{"formula": "wurtzite GaN", "case": "Be-Zn pair (Be(i)–Zn(Ga)), charge +1, atom: Be with 3 N at 1.65 to 1.75 Å, 1 Zn at 2.23 Å and 4 Ga at 2.27 to 2.61 Å, part of the defect", "xc": "r2SCAN ΔSCF", "remark": "such values missed their lab check, which had only other elements", "Be 1s core-level shift with respect to Be_Ga in the -1 charge state [eV]": 2.16}
{"formula": "CuAu-type In0.5Ga0.5As", "case": "vacancy-Be pair (VAs–BeGa), In and Ga in alternate (001) planes (the real alloy is mostly random), charge +2, atom: Be with 3 As at 2.21 to 2.23 Å, part of the defect", "xc": "r2SCAN ΔSCF", "remark": "such values missed their lab check, which had only other elements; one k-point can split like atoms by about 0.3 eV", "Be 1s core-level shift with respect to Be_Ga in the -1 charge state [eV]": 0.87}
{"formula": "4H-SiC", "sg": "No. 186", "case": "F-Be pair (F(i)–Be(Si)), 4H polytype, charge -1, on the Si site with 4 C at 1.89 to 1.90 Å, atom: Be with 1 F at 1.54 Å and 3 C at 1.80 to 1.87 Å, part of the defect", "xc": "PBEsol ΔSCF on r2SCAN geometries", "remark": "such values missed their lab check, which had only other elements", "Be 1s core-level shift with respect to Be_Si in the -2 charge state [eV]": 1.04}
{"formula": "wurtzite BeO", "sg": "No. 186", "case": "vacancy-Li pair (VO–LiBe), charge -1, atom: Be with 3 O at 1.66 to 1.69 Å, 1.6 Å from the defect", "xc": "r2SCAN ΔSCF", "remark": "such values missed their lab check, which had only other elements", "Be 1s binding energy shift with respect to the pristine bulk [eV]": -1.37}
{"formula": "zinc-blende GaAs", "sg": "F-43m", "case": "Be on Ga's site next to Se on As's site, charge 0, atom: Be with 3 As at 2.28 Å and 1 Se at 2.39 Å, part of the defect", "xc": "HSE06 ΔSCF on r2SCAN geometries", "remark": "such values missed their lab check, which had only other elements; one k-point can split like atoms by about 0.3 eV", "Be 1s core-level shift with respect to Be_Ga in the -1 charge state [eV]": 0.71}